First-principles data

- α-cristobalite SiO2(101) with 4.9 single silanols per nm² after addition of 0.6 HF per nm², recoil ejection of SiF from the surface, T = 0 K, supercell area 1.63 nm², outward normal recoil of the whole SiF species, with its Si atom 3.13 Å deeper than the topmost atom and 3 Si–O bonds to the surface: r2SCAN molecular dynamics (remark: not checked against measurements) residual outward E_trans of escaped SiF (est., E_recoil = 27.94 eV) 1.03 eV, residual outward E_trans of escaped SiF (est., E_recoil = 28.84 eV) 3.75 eV
- gas-phase reaction Hf(CH3)2Cp2 + cyclo[OSiH2OSiH2OSiH2OSiH2] → Hf(OSiH2OSiH2OSiH2OSiH2(cyclo[CHCHCHCHCH]))(CH3)2Cp, second reactant: a molecular model of a siloxane ring of four Si; surface modeled: silica: ωB97X-D3(BJ) Hirshfeld partial charge on Hf in the reaction product 0.69 e, reaction-centre Si charge in the product by Hirshfeld partitioning 0.41 e
- zinc-blende GaP, K(Ga): DD-RSH-CAM zero-phonon energy for hole capture at a centre of charge -2 1.30 eV, reorganization energy for hole capture by the q = -2 defect 0.38 eV, ⟨ħω⟩ (h⁺ capture, initial q = -2) 23 meV, lower bound to the Huang-Rhys S factor for hole capture at a centre in charge state -2 16.6, classical barrier for nonradiative hole capture in charge state -2 0.55 eV, emission peak energy for radiative hole capture in charge state -2 0.92 eV
- amorphous HfO2 surface with F at an areal density of 6.7 atoms/nm², F atom (bonded to Mo; one of 3 alike) of intact adsorbed MoF6, θ = 0.84 nm⁻²: r2SCAN ΔSCF on r2SCAN+rVV10 geometries (remark: not checked against measurements; one small patch, and a learned potential made the glass; the surface is metastable, as it has a lower form; a bond of the surface opens) F 1s BE shift, initial-state part (reference: F bonded to Mo in gas-phase MoF6) -1.10 eV
- a bilayer of GaSe-type GaInS2 (S-Ga-In-S from the bottom) on HfSe2 in AbC CaaC stacking, sites lettered from the bottom, anions in capitals, strained to a common lattice: optB86b-vdW (remark: not checked against measurements; sensitive to the choice of valence shells) energy relative to AbC AbbA stacking 83.22 meV per unit cell, interlayer separation measured between the facing planes of atoms 3.673 angstrom
- cubic BAs (F-43m, #216), Mn(B), ground-state configuration in each charge state: DD-r2SCAN (remark: not checked against measurements) relaxation volume of the defect with charge +1, electron chemical potential at the VBM 16.2 Å³, relaxation volume of the defect with charge +1, electron chemical potential at the CBM 15.2 Å³, lower bound over defect orientations of the formation energy change per unit tensile biaxial strain in the (001) plane, charge +1, Fermi level at VBM -271 meV/%, biaxial strain coefficient of the defect formation energy ((001) plane, tensile positive), highest value over all orientations, charge state +1, Fermi energy at the valence-band edge -203 meV/%, strain sensitivity of the defect formation energy under [110] uniaxial tensile stress, signed minimum over orientations (q = +1, Fermi level at VBM) -187 meV/%, formation energy change per unit tensile strain under [110] uniaxial stress, highest value over orientations, q = +1, E_F at the valence band maximum -80 meV/%
- H substituting for one Al atom in the outermost atomic layer of Al-terminated Al3Ti(110), H sitting off-center within the vacancy, E_f of the vacancy included: RPBE on rescaled rev-vdW-DF2 geometries (remark: the same calculation in rev-vdW-DF2 missed its lab check on pure metals) substitution energy of H for Al, H from gaseous ½ H2, Al returned to solid Al 0.96 eV, energy change on moving the impurity to this site from an equivalent site 5.4 Å below the surface -1.26 eV
- amorphous In-Zn-O with In:Zn = 1:3, O atom (bonded to 2 In and 2 Zn at 1.92 to 2.10 Å), pristine structure from quench run 5: LAK on r2SCAN geometries (remark: such values missed their lab check; a learned potential made the glass) ¹⁷O quadrupole coupling C_Q (eQV_zz/h) 1.98 MHz
- reaction Ni(acac)2(g) + 6 Zn(C2H5)2(g) → Ni(s) + 6 Zn(g) + 15 C2H4(g) + 4 CO(g) + 7 H2(g), acac: acetylacetonate: optB88-vdW//rev-vdW-DF2 (remark: this method missed its lab check, putting depositions too far uphill) ΔE_elec of reaction 18.55 eV, ΔG_rxn (200 °C, each gas at 1 bar) 0.24 eV, ΔG_rxn (300 °C, each gas at 1 bar) -3.08 eV, ΔG_rxn (400 °C, each gas at 1 bar) -6.37 eV
- a single Ta adatom on Re(0001): transition-state theory on RPBE (remark: the same calculation in r2SCAN+rVV10 missed its lab check on barriers; the prefactor is assumed, and may be tenfold off) adatom hop rate per path along the easy diffusion direction at 25 °C 6.9e+08 s⁻¹, adatom hop rate per path along the easy diffusion direction at 100 °C 5.4e+09 s⁻¹, adatom hop rate per path along the easy diffusion direction at 250 °C 6.1e+10 s⁻¹, adatom hop rate per path along the easy diffusion direction at 400 °C 2.5e+11 s⁻¹
- H segregant at the N-terminated Cu(111)/WC-type TaN(0001) coincidence interface, A = 0.66 nm² per solute, coincidence lattice of 4:3 surface meshes, azimuthal rotation 30°, TaN strained by -0.6% and -0.6%: DFT-r2SCAN (remark: this method missed its lab check; an idealized interface, with no sites tried inside the TaN; the fracture surfaces are metastable) change in Griffith work of interfacial separation per solute atom (Rice-Wang, negative if embrittling), solute on the TaN fracture surface -1.09 eV, ΔW_sep (solute on the TaN fracture surface) -0.26 J/m2
- gaseous Hf(SiCl3)Cl3, name: trichloro(trichlorosilyl)hafnium: binary-encounter-Bethe (BEB) theory on G0W0 levels//ωB97X-D3(BJ) (remark: not checked against measurements) total cross section for ionization by electron impact at 100 eV 25.6 Å², total cross section for ionization by electron impact at 200 eV 19.6 Å², total cross section for ionization by electron impact at 500 eV 11.2 Å², total cross section for ionization by electron impact at 1000 eV 6.71 Å²